Simulation summary

compound; space group; case; functional; remark; result
Sn4PdIr2; R-3m; -; HSE06; -; computed band gap 0.00 eV
Mo3TaGe4Si4; Pm; neutral V_Si (next to 2 Ge, 2 Mo, 2 Si and 2 Ta), supercell size: 24 atoms; HISS; -; density of states within about 0.4 eV of the Fermi level 0.261 states/eV per atom
CaRuNiSi2; I-4m2; -; BLYP; -; density of states within about 0.2 eV of the Fermi level 0.377 states/eV per atom
MgIn2; I4/mmm; neutral Mg-on-In antisite, 27-atom cell; PBEsol; -; density of states within about 0.4 eV of the Fermi level 0.432 states/eV per atom
Cu6Sr2As5; I4/mmm; -; r2SCAN; -; density of states within about 0.4 eV of the Fermi level 0.280 states/eV per atom
Y6FeSb2; P-62m; Sn substituting for Sb, 25% Sn; PBEsol; -; "density of states within about 0.4 eV of the Fermi level 1.062 states/eV per atom; spin polarisation near the Fermi level 4.75 %; net spin moment of the cell 0.292 μB; largest spin moment on one atom 1.261 μB"
(0001)-oriented NiCo2Ta surface; R-3m; d_slab = 12.3 Å; r2SCAN; -; work function 5.04 eV
NbMoS2Se2; P-6m2; neutral S-on-Mo antisite, 24-atom cell, from the pure elements; PET-OMat-S (machine-learned potential); doubtful: it includes the strain energy of another functional's geometry; formation energy 4.66 eV